Simulation summary

compound, system, functional, remark, "bulk stress σ_xx at the same strain (x along the 5.14 Å in-plane cell edge, tension positive) [GPa]", "σ_yy of the identically strained bulk (in-plane y ⊥ 5.14 Å lattice vector, tensile > 0) [GPa]", "σ_12 magnitude for bulk material strained to match the film (axis 1 along the 5.14 Å cell edge, axis 2 in-plane) [GPa]", tensile surface stress along the 5.14 Å in-plane lattice vector (compression negative) [N/m], "surface stress f_⊥ (perpendicular to the 5.14 Å cell edge, positive for tension) [N/m]", magnitude of the surface shear stress along the 5.14 Å cell edge [N/m]
"free-standing Hf₀.₅Zr₀.₅O₂ slab (parent phase: antipolar orthorhombic Pbca, orientation: (010), cation layers: 6)", "indexed on a 10.0 × 5.2 × 5.1 Å cell, Hf and Zr in alternate planes, at +1.5% biaxial strain, bare", r²SCAN+rVV10, not checked against measurements, 6.47, 6.00, 0.00, -2.22, -3.87, 0.00
a free-standing (001) film of 6 cation layers cut from polar orthorhombic (Pca21) ZrO2, "polar axis c, at +1.5% biaxial strain, with 1 × (OH⁻ added on the positive face and H⁺ added on the negative face) per 27 Å² cell", r²SCAN+rVV10, not checked against measurements, 6.47, 6.05, 0.02, 1.53, -0.27, 2.30